Calculated properties

Crystal & Symmetry & System & Method & Result \\
\hline
rhombohedral Ca₂Zn₃SSe₄ & R3m, no. 160 & - & r2SCAN+D3(BJ) & electron effective mass 0.19 electron masses \\
hexagonal Ni₃N & P6₃22, no. 182 & (101̄0) in-plane biaxial strain of -1.2% & WC & density of states within about 0.2 eV of the Fermi level 0.595 states/eV per atom \\
cubic CsNa₂As & Fm3̄m, no. 225 & - & DFT (PBEsol) & calculated band gap 0.58 eV \\
trigonal RbPtO₆I & P312, no. 149 & (112̄0) in-plane biaxial strain of -0.8% & HSE06 hybrid DFT & calculated smallest direct gap 3.867 eV \\